{"compound": "(101)-oriented alpha-cristobalite SiO₂ with a silanol number of 4.9 OH/nm2 (all single silanols)", "system": "reaction O-AlMe2* + glycol → O-AlMe(OCH2CH2OH)* + CH4 (co-reactant's ligand exchange; following O-H* + AlMe3 → O-AlMe2* + CH4; the grafted Al is bonded to one O and one OH of the surface), A_cell = 1.63 nm²", "method": "r²SCAN+rVV10", "position of the slab's highest filled level on the vacuum scale following the reaction and release of any volatile product [eV]": -6.97, "position of the reacted slab's lowest empty electronic state relative to E_vac after release of any product gas [eV]": -1.28, "outward dipole of the supercell after the reaction and removal of any gaseous by-product, minus that of the pre-reaction surface [e Å]": 0.22}